Simulation summary

InAlN2 [Pna21]
functional: r2SCAN meta-GGA
remark: signs depend on the cell's orientation
d32 (SHG): -2.28 pm/V
d31 (SHG): 1.43 pm/V
d33 (SHG): -0.24 pm/V